Compound  Space group  Case  Theory  Remark  Result
gas-phase dissociation MoO(Me-amd)2⁻ → Mo(Me-amd)2⁻ (rearranged) + O  -  Me-amd: N,N'-dimethylacetamidinato  ωB97M-V//ωB97X-D3(BJ)  not checked against measurements; the ion is at best metastable; a dipole-bound anion wouldn't show in this basis  dissociation energy at 0 K 7.10 eV
ZrO2  #137  Pd interstitial defect (Pd_i)  DD-RSH-CAM  a lower state may be missing; less sure for a partly filled d or f shell; this method missed its lab check  transition level above valence band (+4/+2) 2.56 eV; transition level below conduction band (+4/+2) 4.11 eV; transition level above valence band (+2/+1) 3.48 eV; transition level below conduction band (+2/+1) 3.18 eV; transition level above valence band (+1/0) 3.96 eV; transition level below conduction band (+1/0) 2.71 eV
AlN  -  O–H complex (O_N–H_i), charge state 0, Cs symmetry  RPBE at r²SCAN's lattice  -  mean distance from H to 2 Al neighbours (for the defect's H) 1.698 Å; mean distance from O to 2 Al neighbours (for the defect's O) 1.879 Å
O diffusion along the coincidence interface of Cu(111) with Ta-terminated WC-type TaN(0001)  -  4:3 coincidence cell, rotation angle 30°, TaN strained by -0.6% and -0.6%  r2SCAN  this method missed its lab check; an idealized interface  segregation energy from its most stable site in bulk Cu (negative if bound) -2.80 eV
a-In–Ga–Zn–O with cation ratio In:Ga:Zn = 2:3:1  -  Ga atom (bonded to 4 O; 3.52 Å from the defect) at an O vacancy holding two H (charge +2; as one H on metal and a hydroxyl; the missing O was bonded to 1 In and 2 Ga; nearest metals Ga at 2.0 Å, In at 2.0 Å, Ga at 2.5 Å, Zn at 3.5 Å and Ga at 3.5 Å)  LAK on r²SCAN geometries  such values missed their lab check; a learned potential made the glass  quadrupole coupling C_Q of ⁷¹Ga 9.8 MHz
gaseous ZrCl3(acac)  -  name: (acetylacetonato)trichlorozirconium  ωB97M-V//ωB97X-D3(BJ)  not checked against measurements  vertical ionization energy 9.72 eV; adiabatic ionization energy 9.10 eV; vertical electron affinity 1.12 eV; adiabatic electron affinity 1.69 eV; anion vertical detachment energy 2.18 eV
4H-SiC (P63mc) with Al on 2.78% of the C sites (1.3×10²¹ cm⁻³)  -  periodic array of neutral dopants, site beside 4 Si (quasi-cubic), at the undoped r2SCAN lattice, site symmetry 3m, no spin-orbit coupling  HSE06 on r²SCAN geometries  not checked against measurements; another form is close in energy, and other methods may prefer it  band velocity relative to the undoped band's (corrected for the array's band folding, valence band, at the level that one hole per dopant would reach) 0.95; spectral weight kept by the unfolded band (valence band, at the level that one hole per dopant would reach) 76 %; share of the band on Al (valence band, at the level that one hole per dopant would reach) 0.3 %; share of the band on the replaced atom before doping (valence band, at the level that one hole per dopant would reach) 1.9 %
LuGe2  #63  r2SCAN cell and atomic positions, with b > a > c  LAK + Boltzmann transport with a constant mean free path  the same calculation in r2SCAN missed its lab check; so anisotropic that a polycrystal's value can lie far from the mean  ordinary weak-field Hall coefficient at 295 K (negative if electron-like) (field along a) 2.42 ×10⁻¹⁰ m³/C; ordinary weak-field Hall coefficient at 295 K (negative if electron-like) (field along b) 1.20 ×10⁻¹⁰ m³/C; ordinary weak-field Hall coefficient at 295 K (negative if electron-like) (field along c) 5.34 ×10⁻¹⁰ m³/C; ordinary weak-field Hall coefficient at 295 K (negative if electron-like) (averaged over directions) 2.99 ×10⁻¹⁰ m³/C
bare (110) face of molybdenum  -  bis(diethylamino)silane adsorbed on a full inhibitor layer of butanethiol (bound by BuSH → C4H9S* + ½ H2; 5.9 per nm²), less one molecule per cell,, 10 Pa gas pressure, 1.54 nm² cell  transition-state theory on rev-vdW-DF2//r²SCAN+rVV10  not checked against measurements; with estimated vibrations  log10 of the equilibrium fractional coverage by the intact molecule, ignoring reactions (250 °C) -10.9
ferroelectric orthorhombic (Pca2_1) Hf0.5Zr0.5O2(001) sandwiched between RuAl(110) electrodes under short-circuit conditions  -  4 cation planes thick, ordered alloy, CsCl-type RuAl strained to fit the film, abrupt single-domain model, polarization counted from cubic fluorite, planes counted from the interface that the polarization points away from  r²SCAN+rVV10  not checked against measurements  out-of-plane polar cation-anion offset in cation plane 2 0.28 Å; out-of-plane polar cation-anion offset in cation plane 3 0.30 Å
tetragonal TiBaO3  #99  Ru-on-Ba substitution (Ru_Ba)  G0W0@r²SCAN + r²SCAN relaxation energies  the perfect host is probably unstable at 0 K; less sure for a partly filled d or f shell; the host's gap is unsure; not converged with the cell's size; not checked against measurements  transition level above valence band (+1/0) 2.25 eV
a-In–Ga–Zn–O with cation ratio In:Ga:Zn = 5:1:6  -  O atom (bonded to 2 In and 2 Zn at 1.97 to 2.12 Å), no defects, quench #3  r²SCAN with semicore states  such values missed their lab check; a learned potential made the glass  quadrupole coupling C_Q of ¹⁷O -2.97 MHz
reaction SiC* → C* + Si* on Si-terminated MnP-type RhSi(011) (axes b < a < c)  -  -  optB88-vdW//rev-vdW-DF2  the same calculation in rev-vdW-DF2 missed its lab check; the surface itself rearranges  activation barrier from the adsorbed reactant 0.42 eV
α-cristobalite SiO2(101) surface with 4.9 single silanol groups per nm²  -  C atom (in C6H20HfLaN3O2; bonded to 3 H and N; one of 5 alike) of the adsorbed product of the step La-O-H* + Hf(NMe2)4 → La-O-Hf(NMe2)3* + HNMe2 (earlier: LaCp3 binds at O-H and loses Cp as CpH, then H2O replaces the grafted group's Cp with OH, releasing CpH (twice)), adsorbed at a surface density of 0.61 × 10¹⁴ per cm²  PBEsol ΔSCF on r²SCAN+rVV10 geometries  its lab check passed, but had no case like this; the product may have lower forms  core-level C 1s binding energy (from the vacuum level of the adsorbate-free surface, calibrated to one measured line) 291.05 eV
low-density a-InGaZnO4 (ρ = 4.75 g/cm³)  -  O atom (bonded to 2 In and 1 Zn; 3.25 Å from the defect) at interstitial H (charge -1; as a hydroxyl; nearest metals Ga at 2.4 Å, Zn at 2.7 Å, In at 2.7 Å, In at 2.9 Å and Ga at 2.9 Å)  r2SCAN  not checked against measurements; a learned potential made the glass; it may ionize in a larger cell; metals trap two of the electrons, and in HSE06 such forms are almost never as stable as charge +1; without the cell's charged background, about 0.2 eV higher per unit of positive charge; with the core hole its sign may differ  initial-state O 1s binding-energy shift (relative to its element's mean in the defect-free film) -0.85 eV; initial-state O 1s binding-energy shift (relative to the same atom without the defect) -1.08 eV
single Ir adatom at a type-A step edge (square microfacet) of Rh(111)  -  -  transition-state theory on r²SCAN+rVV10 with PBEsol's prefactor  this method missed its lab check on barriers; the adatom is metastable, as it's lower once it enters or rearranges the surface; the slab's magnetism may be an artefact  rate per path of hopping along the step's foot (25 °C) 0.0021 s⁻¹; rate per path of hopping along the step's foot (100 °C) 2.4 s⁻¹; rate per path of hopping along the step's foot (250 °C) 7400 s⁻¹; rate per path of hopping along the step's foot (400 °C) 630000 s⁻¹
Mn substituting for Al at the (211) twin boundary in θ-CuAl2  -  1.36 at/nm² of solute  PBEsol  not checked against measurements; may include another fault beside the boundary  segregation energy from the same sort of site in bulk CuAl2 (negative if bound) (most stable site) -0.47 eV
the reaction Mo(NH2)I* → Mo(NH)I* + H* on Mo/N-terminated β-Mo2N(001)  -  -  r²SCAN+rVV10//rev-vdW-DF2  this method puts whole depositions too far uphill; the program warned about an electronic state  reaction energy (each species adsorbed separately) 0.02 eV
theta-TaN  #187  -  r²SCAN (VASP)  not checked against measurements  product ρλ of resistivity and mean free path (constant mean free path, along a) 235 ×10⁻¹⁶ Ω m²; product ρλ of resistivity and mean free path (constant mean free path, along c) 454 ×10⁻¹⁶ Ω m²; product ρλ of resistivity and mean free path (constant mean free path, averaged over directions) 280 ×10⁻¹⁶ Ω m²
Ag2CaGe2  #139  -  r²SCAN + SOC + Boltzmann transport  the same calculation in r2SCAN missed its lab check  electron mean free path at 295 K, as ρλ over the phonon-limited resistivity (along a) 13.2 nm; electron mean free path at 295 K, as ρλ over the phonon-limited resistivity (along c) 14.2 nm; current-weighted electron mean free path at 295 K (along a) 14.0 nm; current-weighted electron mean free path at 295 K (along c) 14.3 nm
Ag_W defect 3.1 Å beneath the Si-terminated surface of tetragonal WSi2(112)  -  -  RPBE on rescaled rev-vdW-DF2 geometries  the same calculation in rev-vdW-DF2 missed its lab check on pure metals  substitution energy (Ag taken from solid Ag, W returned to solid W) 2.71 eV; segregation energy (from the like site 5.1 Å deep, negative if this site is favored) -0.53 eV
the fcc Ir(111) / fcc Al(111) junction  -  listed from the bottom up, strained by up to 1.9%, close-packed rows parallel  r2SCAN  an idealized interface  interlayer spacing (between the lower Ir and the upper Al) 1.99 Å; shortest Ir-Al distance (between the lower Ir and the upper Al) 2.55 Å
Al(CH3)2ClI on the Al/Sc-terminated (111) surface of Al3Sc  -  -  rev-vdW-DF2  some starts fell apart, so it may be short-lived  net Bader charge on the adsorbate -0.75 e; work function change on adsorption (one adsorbate per 1.16 nm²) 0.03 eV; highest harmonic wavenumber of the adsorbate 3017 cm-1
Ru  #194  V solute atom at an Ru lattice site near the I1 SF on (0001)  r2SCAN  -  Bader charge of V (on the site nearest the fault plane) 1.16 e; distance from V to its nearest atom (on the site nearest the fault plane) 2.655 Å; Bader charge of V (far from the fault) 1.17 e; distance from V to its nearest atom (far from the fault) 2.62 Å; relaxation volume (far from the fault) -0.4 Å³
gas-phase dissociation AlH(NMe2)⁺ → AlH⁺ + NMe2  -  -  ωB97M-V//ωB97X-D3(BJ)  not checked against measurements  dissociation energy at 0 K 3.98 eV
Σ3 (110) twist grain boundary in rock-salt MgO  -  -  r2SCAN  from thin grains and few k-points, so it can be tenths of an eV off; the two grains' band edges are offset, which narrows the gap  highest occupied level relative to the bulk valence band maximum 0.27 eV; lowest empty level relative to the bulk conduction band minimum -1.69 eV
gas-phase dissociation Ir(dmae) → Ir + dmae  -  dmae: 2-dimethylaminoethoxo  r²SCAN-D4//ωB97X-D3(BJ)  not checked against measurements  bond dissociation energy at 0 K 3.25 eV
gaseous In(dmap)  -  dmap: 1-dimethylamino-2-propoxo  PBE0-D3(BJ)  -  dipole moment 3.76 D; HOMO energy -5.85 eV; theoretical HOMO-LUMO gap 4.89 eV; zero-point energy 449.7 kJ/mol; standard entropy at 298 K 422 J/(mol K); harmonic wavenumber of the strongest infrared band 2991 cm-1
gaseous trimethoxoaluminium (Al(OMe)3)  -  C atom (bonded to 3 H and O; one of 3 alike), free molecule  PBEsol ΔSCF on r²SCAN+rVV10 geometries  its lab check passed, but lacked some of these elements  core-level C 1s binding energy (from the vacuum level, calibrated to one measured line) 292.16 eV; core-level C 1s binding-energy shift (relative to C bonded to 4 H in gaseous CH4) 1.32 eV
wurtzite ZnO with Sr on 8.33% of the cation sites  -  stress-free, one quasi-random Zn44Sr4O48 cell, uniform polarization reversal through the layered hexagonal structure  HSE06 on r²SCAN+rVV10 geometries  -  theoretical band gap (at the transition state) 2.80 eV
splitting of chemisorbed CH3CH into adsorbed CH2CH and a hydrogen adatom on Si-terminated Mo5Si3(110)  -  -  rev-vdW-DF2  this method missed its lab check  activation barrier from the adsorbed reactant 0.89 eV
clean (001) surface of silicon with 2×1 periodicity  -  reaction BH3(g) → BH2* + H* (dissociative adsorption) at neighbouring atoms of two dimers in one row (bare Si and bare Si), surface supercell of 2.36 nm²  r²SCAN+rVV10  the saddle covers only a later part of the step  B-Si distance at the transition state (a bond that the reaction forms) 2.06 Å; H-Si distance at the transition state (a bond that the reaction forms) 1.59 Å; B-H distance at the transition state (a bond that the reaction breaks) 1.71 Å; lower bound on the transition state's imaginary frequency 293 cm-1